First-principles data

crystal & symmetry & theory & result \\
\hline
C$_{9}$H$_{23}$N$_{3}$Si & No. 2 & r²SCAN+rVV10 & C 2p electron count per atom (filled states) 3.2; C 2p-band center vs. VBM (occupied states) -5.15 eV \\
MnRh$_{4}$CuIn$_{2}$ & No. 123 & r2SCAN meta-GGA & Mn 3d electron count per atom (filled states) 5.4; occupied Mn 3d band center relative to the Fermi level -2.84 eV; Rh 4d electron count per atom (filled states) 8.5; occupied Rh 4d band center relative to the Fermi level -2.14 eV; Cu 3d electron count per atom (filled states) 9.7; occupied Cu 3d band center relative to the Fermi level -2.16 eV \\